Computed values

compound & space group & case & method & remark & result \\
\hline
Ti$_{2}$CaO$_{5}$ & P-1, #2 & - & PBEsol & - & volume 12.2 Å³ per atom \\
CuPd$_{3}$Se$_{6}$ & R3, #146 & Ni atom occupying a Pd lattice site (NiPd) (site 1 of 3), site fraction 1/12 & PBEsol & - & substitution energy 0.04 eV \\
SnGeS$_{3}$ & P2$_{1}$/c, #14 & atomically thin sheet, 1-layer-thick film & r2SCAN+rVV10 & doubtful: two programs disagree under rev-vdW-DF2 & hole mass (harmonic mean over directions) 1.811 m_e \\
Cs4KRb3Cd8Sb4As4 & P1 & - & HSE06 & - & theoretical band gap 0.52 eV \\
Ga$_{6}$AuCa & P4/mmm, #123 & Cd atom occupying an Au lattice site (CdAu), site fraction 1/4 & optPBE-vdW & - & density of states within about 0.4 eV of the Fermi level 0.295 states/eV per atom \\
TlInF3 & C2/m & (110) surface, 8.4 Å film & HSE06 & - & theoretical smallest direct gap 3.832 eV \\
GaMn$_{2}$ZrHf$_{3}$Sb$_{2}$ & Amm2, #38 & - & PBEsol & not the ground state & magnetic moment 0.69 μB per atom \\
TiIr2Ga & I4/mmm & - & PET-OMat-S (machine-learned potential) & - & volume 14.6 Å³ per atom \\
Co3Cu3S8 & R-3m & - & r2SCAN+rVV10 & - & density of states within about 0.4 eV of the Fermi level 0.507 states/eV per atom \\
LaCsSTe & R3m, #160 & neutral Te vacancy (VTe), 28-site supercell & PBEsol & doubtful: the moment doesn't fit the electron count, so bands are partly filled on this k-mesh & net spin moment of the cell 1.386 μB; largest spin moment on one atom 0.069 μB \\
Ga$_{6}$In$_{2}$P$_{7}$As & R3m, #160 & Si atom occupying a Ga lattice site (SiGa) (site 5 of 6), site fraction 1/18 & PET-MAD-S 1.6 (machine-learned potential) & - & substitution energy 0.89 eV \\
InZnAsTe & R3m, #160 & (11-20) surface plane, t$_{film}$ = 6.4 Å & LDA & - & ionization energy 5.22 eV \\
Hg$_{4}$Cd$_{4}$TeS$_{7}$ & P1, #1 & - & r2SCAN & - & formation energy -0.46 eV per atom \\
SnRh$_{3}$Sr$_{2}$ & R-3m, #166 & neutral Rh vacancy (VRh), 24-site supercell & r2SCAN & - & density of states within about 0.4 eV of the Fermi level 0.561 states/eV per atom \\
Ga$_{2}$RaBr$_{6}$ & - & neutral Ra vacancy (VRa) in a sheet, 36-site supercell & HSE06 & - & electron affinity 6.33 eV \\
InIr$_{2}$Ti & P4/mmm, #123 & neutral Ti vacancy (VTi), 32-atom supercell, elemental reference states & r2SCAN & - & formation energy 3.67 eV \\